Computed values

Q: What does PET-MAD-S 1.6 (machine-learned potential) give for ordered Ge₀.₅Si₀.₅C (P3m1) (remark: without LO-TO splitting)?
A: The highest Γ-point phonon frequency is 859 cm-1.

Task: estimate the DFT (PBE) result for Rb₄SnS₄ (P4̄3m) (lattice fixed to that of Cs₄SnS₄) (remark: without LO-TO splitting).
Answer: highest Γ-point phonon frequency 298 cm-1

Q: What does GFN1-xTB (tight binding) give for AlB₅N₃As₃ (Cm) (remark: without LO-TO splitting)?
A: The highest Γ-point phonon frequency is 872 cm-1.

Task: estimate the PET-MAD-S 1.6 (machine-learned potential) result for Ba2TiMoO6 (P4/mmm) (remark: without LO-TO splitting).
Answer: highest Γ-point phonon frequency 531 cm-1